Computed values

| Compound | Space group | System | Theory | Remark | Result |
|---|---|---|---|---|---|
| monoclinic hafnium oxide | P2₁/c, #14 | tellurium substituting for oxygen (TeO), on the O site with 4 Hf neighbours at a mean 2.20 Å, net spin 1 μB at charge +5 and 0 μB at charge +4, in a metastable form at charge +4 | HSE | it has rearranged away from the named sites; one charge is never the lowest (negative U); an unsure charge correction; the host also self-traps holes; such energies were too low in their lab check | photon energy of vertical emission on hole capture at charge +4, if radiative 0.27 eV; vertical hole photoionization energy of the defect in charge state +5 2.09 eV |
| α-quartz silica | P3₂21, #154 | gallium substituting for silicon (GaSi), net spin 2 μB at charge +1 and 1 μB at charge 0, in a metastable form at charge 0 | HISS | such values missed their lab check | vertical PL energy, conduction band electron captured by the defect at q = +1 6.61 eV; vertical hole photoionization energy of the defect in charge state +1 2.36 eV |
| beta-silicon nitride | - | antimony substituting for silicon (SbSi), net spin 0 μB at charge +1 and 1 μB at charge 0 | r²SCAN | one charge is never the lowest (negative U); such energies were too low in their lab check | vertical PL energy, conduction band electron captured by the defect at q = +1 1.16 eV; vertical optical ionization energy, electron to the conduction band, initial charge state 0 3.53 eV; photon energy of vertical emission on hole capture at charge 0, if radiative 1.46 eV; vertical hole photoionization energy of the defect in charge state +1 3.83 eV |
| HfZrO4 | Pc | vacancy of O, on the O site with 2 Hf + 1 Zr neighbours at a mean 2.11 Å, net spin 0 μB at charge +2 and 1 μB at charge +1 | HISS | the host also self-traps holes; such values missed their lab check | photon energy of vertical emission on hole capture at charge +1, if radiative 3.12 eV; vertical hole photoionization energy of the defect in charge state +2 5.66 eV |
| diamond cubic silicon | Fd-3m, #227 | technetium interstitial (Tcᵢ), net spin 0 μB at charge +1 and 1 μB at charge 0 | r²SCAN | such energies were too low in their lab check | vertical PL energy, conduction band electron captured by the defect at q = +1 0.39 eV; vertical optical ionization energy, electron to the conduction band, initial charge state 0 0.42 eV; photon energy of vertical emission on hole capture at charge 0, if radiative 0.35 eV; vertical hole photoionization energy of the defect in charge state +1 0.38 eV |
| 3C-silicon carbide | - | vacant silicon site (VSi), net spin 1 μB at charge +1 and 0 μB at charge 0 | HSE | the same atoms are lower as another defect; may be a broken-symmetry spin state; the spin is unsure; such energies were too low in their lab check | vertical PL energy, conduction band electron captured by the defect at q = +1 1.90 eV; vertical hole photoionization energy of the defect in charge state +1 0.33 eV |
| wurtzite gallium nitride | P6₃mc, #186 | nickel interstitial (Niᵢ), net spin 2 μB at charge +2 and 1 μB at charge +1 | DD-r2SCAN | such values missed their lab check | vertical PL energy, conduction band electron captured by the defect at q = +2 1.10 eV; vertical optical ionization energy, electron to the conduction band, initial charge state +1 3.19 eV; photon energy of vertical emission on hole capture at charge +1, if radiative 0.51 eV; vertical hole photoionization energy of the defect in charge state +2 2.59 eV |
| zinc-blende GaP | F-43m | W on Ga's site, net spin 1 μB at charge 0 and 0 μB at charge -1 | HSE | such energies were too low in their lab check | vertical PL energy, conduction band electron captured by the defect at q = 0 0.63 eV; vertical optical ionization energy, electron to the conduction band, initial charge state -1 0.80 eV; photon energy of vertical emission on hole capture at charge -1, if radiative 1.46 eV; vertical hole photoionization energy of the defect in charge state 0 1.62 eV |